rutile germanium dioxide was studied in HSE12, where its calculated direct gap E_g,dir equals 4.317 eV. In experiments on it, the band gap is 4.68 eV (rutile). Within GGA-PBEsol, AgGaSiSe4 (space group No. 82) (on the lattice of AgInSiSe4) is found to have a calculated direct gap E_g,dir of 1.533 eV. Cs2MgPbSe4 (space group No. 121) (on the lattice of Cs2MgPbTe4) was studied in r2SCAN meta-GGA, where its calculated direct gap E_g,dir equals 1.318 eV. Be2PbZnTe4 (space group No. 156) (on the lattice of Be2HgZnTe4) was studied in HISS+SOC, where its calculated direct gap E_g,dir equals 1.294 eV. Within DD-r2SCANH, InAlP2 (space group No. 115) (at 1 GPa) is found to have a calculated direct gap E_g,dir of 2.330 eV. When Al0.5In0.5P (alloy, F-43m) is measured, the smallest direct gap is 2.61 eV (film, 6e+17 carriers per cm³, p-type cladding layer in laser structure, photoreflectance). Within r2SCANh, ScLiSSe (space group R3m) is found to have a calculated direct gap E_g,dir of 3.153 eV. LiAgPb2I6 (space group No. 146) (at 2 GPa) was studied in r2SCAN+SOC, where its calculated direct gap E_g,dir equals 1.878 eV. CaPbHf2O6 (space group No. 44) (on the lattice of SrPbHf2O6) was studied in DD-r2SCANH, where its calculated direct gap E_g,dir equals 5.290 eV. Within r2SCAN meta-GGA, NaBiHf2O6 (space group No. 146) (+1% uniaxial strain along [11-20]) is found to have a calculated direct gap E_g,dir of 3.765 eV. delafossite AgAlO2 (space group R-3m) was studied in GW (G0W0 from HSE06), where its calculated direct gap E_g,dir equals 4.566 eV. AgPbTeF (space group No. 129) was studied in HSE06 hybrid DFT, where its calculated direct gap E_g,dir equals 2.034 eV. B2NP (space group No. 115) (+1.5% biaxial strain in the (110) plane) was studied in RS-DDH, where its calculated direct gap E_g,dir equals 2.087 eV.